Simulation summary

Within GGA-PBEsol, FeCoPt in I4mm (remark: doubtful) is found to have an electronic DOS in a window of about ±0.2 eV centered on the Fermi energy of 1.109 states/eV per atom.